First-principles data

Crystal	Symmetry	Theory	Result
AlTa2Te4	P21/c	r2SCAN+rVV10	electrons per atom (filled shells, Al 3p) 2.2; electrons per atom (filled shells, Ta 5d) 4.1; band centre from the Fermi level (filled shells, Ta 5d) -2.29 eV; electrons per atom (filled shells, Te 5s) 1.8; band centre from the Fermi level (filled shells, Te 5s) -11.25 eV; electrons per atom (filled shells, Te 5p) 4.2
FeCr2O10N	C2/m	r2SCAN+U+rVV10	electrons per atom (filled shells, Fe 3d) 5.6; band centre from the valence band top (filled shells, Fe 3d) -5.65 eV; electrons per atom (filled shells, Cr 3d) 3.9; band centre from the valence band top (filled shells, Cr 3d) -3.76 eV; electrons per atom (filled shells, N 2p) 2.2; band centre from the valence band top (filled shells, N 2p) -11.42 eV
C16H14N2O5	P-1	r2SCAN+rVV10	electrons per atom (filled shells, N 2p) 1.8; band centre from the valence band top (filled shells, N 2p) -8.85 eV
monoclinic InVO4	C2/m	r²SCAN	electrons per atom (filled shells, O 2p) 4.8; band centre from the valence band top (filled shells, O 2p) -2.13 eV